DFT results

Crystal & Space group & System & Theory & Calculated band gap [eV] \\
\hline
Bi₃SbTe₆ & Cm & atomically thin sheet, 2-layer & DFT-r2SCAN & 0.71 \\